First-principles data

compound	symmetry	system	theory	remark	result
CdC4N2H4Cl2	C2/m	(100) surface, 17.3 Å film	MS-B86bl	-	ionization potential 6.42 eV
rhombohedral CoNiSn4	R-3m	-	DFT-r2SCAN	-	lattice parameter a 4.361 Å; cell length c 21.42 Å; volumetric mass density 8.366 g/cm³; mean nearest-neighbor separation 2.657 Å; shortest nearest-neighbor distance 2.645 Å
trigonal Rb2NaMnH6	P-3m1	-	r²SCAN+rVV10	doubtful: differences from other cells or methods may come from unequal k-meshes, smearings or other settings	largest atomic spin magnetic moment 1.707 μ_B
Ru2Co3Al5	P4/mmm	-	PET-OMat-S (machine-learned potential)	-	E_form -0.61 eV atom⁻¹
hexagonal Cs5KBi2	P-6m2	Ba at the K position, 1 in every 4 substituted	DFT-r2SCAN	-	lattice parameter a 6.567 Å; cell length c 12.15 Å; average distance from the dopant site to its 3 nearest neighbors 3.646 Å; lattice volume change on a per-atom basis 0.604 %
rhombohedral Sr2MgV2O8	R-3m	-	DFT-PBEsol	doubtful: the cell and its end members may not have kept one structure	mixing enthalpy with respect to R-3m Sr3V2O8 and R-3m Mg3V2O8 92.77 meV atom⁻¹
KIrS2	P-3m1	(11-20) surface, 11.0 Å film	HSE12+SOC	-	theoretical minimum direct band gap 1.726 eV
monoclinic Ti2Te3	C2/m	(001) face, film thickness 17.3 Å	DFT-HSE06	-	theoretical minimum direct band gap 0.446 eV
monoclinic SrYMg4Pt2	Pm	-	DFT-r2SCAN	-	atomic volume 23.0 Å3/atom
monoclinic Ir2BiSbSe2	P21	-	DFT-PBEsol	-	theoretical electronic band gap 0.68 eV
tetragonal La2Ni4AuSb3	P-4m2	neutral Ni monovacancy (site 1 of 3), 30-atom cell, chemical potentials of the pure elements	DFT-r2SCAN	-	defect formation energy 0.15 eV
Ca2CuFeO3S	-	(100) thin film, slab thickness of about 8 Å	DFT-HSE06	doubtful	electron affinity 3.06 eV
monoclinic RbVOBr4	C2	neutral O monovacancy, supercell size: 28 atoms	TPSSh	-	theoretical energy gap between occupied and unoccupied states 1.321 eV; M_tot per cell 2 μ_B; largest atomic spin magnetic moment 1.118 μ_B
SrAu2Ga2Sn	-	(11-20) thin film, approximately 9 Å thick, with Ag on the outermost Au sites	DFT-r2SCAN	-	work function φ 3.74 eV
orthorhombic Nb3V5Pd	Imm2	-	MACE-MPA-0 (machine-learned potential)	-	atomic volume 15.2 Å3/atom
rhombohedral Sr4NiO6	R-3c	neutral Sr monovacancy (6-fold site), supercell size: 44 atoms	r²SCAN+rVV10	-	M_tot per cell 2 μ_B; largest atomic spin magnetic moment 0.252 μ_B
monoclinic Ca4Bi4O8ICl3	Cm	-	DFT-r2SCAN	-	m_h* (harmonic average over directions) 1.657 m₀
trigonal PtB	P-3m1	(10-10) face, film thickness 8.0 Å	DFT-r2SCAN	-	surface energy per unit area 1.65 J/m^2
orthorhombic MgCu2SiS2Se2	Fmm2	(110) face, film thickness 8.3 Å	N12-SX	-	ionization potential 5.89 eV
CoAl2	P4/mmm	Si substituting for Al, 1 in 16	DFT-HSE06	-	ΔE_sub 0.29 eV
orthorhombic Pb5Se2Te3	Fmmm	Au at the Pb position (next to 5 Se and 1 Te), 1 in every 15 substituted	DFT-r2SCAN	doubtful	ΔE_sub 2.04 eV
hexagonal Ni6CuGe	P-6m2	neutral interstitial He, 24-atom cell, chemical potentials of the pure elements	DFT-r2SCAN	doubtful: it includes the strain energy of another functional's geometry	defect formation energy 4.56 eV
trigonal Nb3Co8Pt	P3m1	Ta at the Nb position (next to 12 Co, 1 Nb and 3 Pt), 1 in every 9 substituted	SOGGA11	not the ground state	near-Fermi-level density of states (DOS, window half-width ≈ 0.4 eV) 1.353 states/eV per atom; spin polarization near the Fermi level -4.08 %; M_tot per cell 3.345 μ_B; largest atomic spin magnetic moment 0.412 μ_B
D019 Fe3Ga	-	Co at the Ga position, 1 in every 6 substituted	rMS-RPBEl	-	near-Fermi-level density of states (DOS, window half-width ≈ 0.4 eV) 0.746 states/eV per atom; spin polarization near the Fermi level -49.27 %; M_tot per cell 45.33 μ_B; largest atomic spin magnetic moment 2.537 μ_B